First-principles data

| formula | system | functional | mean N-Ru bond length to the surface [Å] | mean C-Ru bond length to the surface [Å] | average total Bader charge of the largest chemisorbed fragment of a molecule [e] | inhibitor-induced change in the dipole moment of the cell, relative to the uninhibited surface, positive if its positive end points away from the surface [e Å] |
|---|---|---|---|---|---|---|
| Ru(0001), with a quarter layer of O in hcp hollows (2×2) | inhibitor layer of aniline (bound by aniline → C6H6N* + ½ H2), 1.76 nm² cell, 0.6 molecules per nm² | r2SCAN+rVV10 | 2.13 | 2.48 | -0.23 | 0.61 |